Computed values

Task: estimate the r2SCAN result for Sr₂Rh₄Sn₃Sb (space group #115).
Answer: shear modulus 31.1 GPa, Young's modulus 84.5 GPa, Poisson ratio 0.36, density 7.97 g/cm³, hydrostatic bulk modulus 100 GPa and universal anisotropy index 0.16

Q: What does r2SCAN give for ScIr₂Al (space group #225)?
A: The shear modulus is 120 GPa, the Young's modulus is 303 GPa, the Poisson ratio is 0.26, the density is 12.7 g/cm³, the hydrostatic bulk modulus is 213 GPa and the universal anisotropy index is 0.01.

Q: What does r2SCAN give for BaPd2Ga (space group Pmmn)?
A: The shear modulus is 19.1 GPa, the Young's modulus is 51.5 GPa, the Poisson ratio is 0.35, the density is 7.37 g/cm³, the hydrostatic bulk modulus is 55.4 GPa and the universal anisotropy index is 1.3.

Q: What does r2SCAN give for Y₂SiS (space group #141)?
A: The shear modulus is 54.6 GPa, the Young's modulus is 133 GPa, the Poisson ratio is 0.22, the density is 4.24 g/cm³, the hydrostatic bulk modulus is 78.6 GPa and the universal anisotropy index is 0.58.

Q: What does r2SCAN give for Sc₃Co₂Zn (space group #123)?
A: The shear modulus is 58.6 GPa, the Young's modulus is 145 GPa, the Poisson ratio is 0.24, the density is 5.30 g/cm³, the hydrostatic bulk modulus is 91.1 GPa and the universal anisotropy index is 0.06.

Q: What does r2SCAN give for Ag₂IrO₄ (space group #12)?
A: The shear modulus is 38.9 GPa, the Young's modulus is 105 GPa, the Poisson ratio is 0.35, the density is 8.80 g/cm³, the hydrostatic bulk modulus is 105 GPa and the universal anisotropy index is 1.8.

Task: estimate the r2SCAN+rVV10 result for La₄SnSbSe₂ (space group #10).
Answer: shear modulus 34.4 GPa, Young's modulus 86.9 GPa, Poisson ratio 0.26, density 6.24 g/cm³, hydrostatic bulk modulus 61.0 GPa and universal anisotropy index 1.6

Task: estimate the r2SCAN result for BaBiRuO₆ (space group #149).
Answer: shear modulus 33.9 GPa, Young's modulus 89.9 GPa, Poisson ratio 0.33, density 6.16 g/cm³, hydrostatic bulk modulus 79.1 GPa and universal anisotropy index 1.1

Task: estimate the r2SCAN result for Sc₈ZnGa₂ (space group #12).
Answer: shear modulus 32.7 GPa, Young's modulus 84.2 GPa, Poisson ratio 0.29, density 3.94 g/cm³, hydrostatic bulk modulus 64.9 GPa and universal anisotropy index 0.95

Q: What does r2SCAN give for Fe2NiB (space group Pnma)?
A: The shear modulus is 89.0 GPa, the Young's modulus is 233 GPa, the Poisson ratio is 0.31, the density is 7.70 g/cm³, the hydrostatic bulk modulus is 202 GPa and the universal anisotropy index is 0.87.

Q: What does r2SCAN give for BaAuSn (space group #187)?
A: The shear modulus is 17.3 GPa, the Young's modulus is 45.6 GPa, the Poisson ratio is 0.32, the density is 8.01 g/cm³, the hydrostatic bulk modulus is 33.4 GPa and the universal anisotropy index is 2.4.

Task: estimate the r2SCAN result for Ca₂AgFeO₃Se (space group #129).
Answer: shear modulus 47.4 GPa, Young's modulus 122 GPa, Poisson ratio 0.29, density 5.12 g/cm³, hydrostatic bulk modulus 96.6 GPa and universal anisotropy index 0.44

Task: estimate the r2SCAN+rVV10 result for ZnSeO3·H2O (space group P21/c).
Answer: shear modulus 23.6 GPa, Young's modulus 57.9 GPa, Poisson ratio 0.23, density 4.06 g/cm³, hydrostatic bulk modulus 28.7 GPa and universal anisotropy index 1.7
Experiment gives it a density of 3.83 g/cm³ (monoclinic).

Q: What does r2SCAN give for HfMoCu (space group #129)?
A: The shear modulus is 81.4 GPa, the Young's modulus is 212 GPa, the Poisson ratio is 0.30, the density is 11.6 g/cm³, the hydrostatic bulk modulus is 176 GPa and the universal anisotropy index is 0.03.

Task: estimate the r2SCAN result for Ti2Mo2C3 (space group C2/m).
Answer: shear modulus 157 GPa, Young's modulus 385 GPa, Poisson ratio 0.23, density 6.78 g/cm³, hydrostatic bulk modulus 233 GPa and universal anisotropy index 0.24

Q: What does r2SCAN give for Yb₂In (space group #62)?
A: The shear modulus is 20.9 GPa, the Young's modulus is 52.5 GPa, the Poisson ratio is 0.26, the density is 8.77 g/cm³, the hydrostatic bulk modulus is 34.4 GPa and the universal anisotropy index is 0.37.